{"formula": "an extra Mo atom in amorphous TeO2", "case": "charge +6, mean over cells' lowest sites", "xc": "DFT (r2SCAN)", "remark": "this method missed its lab check; a learned potential made the glass", "distance from Mo to its nearest atom [Å]": 1.74}
{"formula": "Mo atom inserted into amorphous SrTiO₃", "case": "charge state 0, averaged over the lowest-energy site in each cell", "xc": "DFT (r2SCAN)", "remark": "this method missed its lab check; a learned potential made the glass", "distance from Mo to its nearest atom [Å]": 1.94}
{"formula": "Al", "sg": "Fm3̄m", "case": "Mo_Al at the 60° 1/2⟨110⟩ dislocation, b = 1/2⟨110⟩, line direction ⟨110⟩, slip plane (111), defect spacing of 8.5 Å along the line", "xc": "DFT (PBEsol)", "distance from Mo to its nearest atom (at the core) [Å]": 2.67, "Löwdin charge of Mo (at the core) [e]": 0.12, "distance of its best site from the core's centre [Å]": 1.0, "excess Voronoi volume of its best site in the clean core [%]": -1.8}
{"formula": "an extra Mo atom in amorphous MgSiO3", "case": "charge 0, mean over cells' lowest sites", "xc": "DFT (r2SCAN)", "remark": "this method missed its lab check; a learned potential made the glass", "distance from Mo to its nearest atom [Å]": 2.17}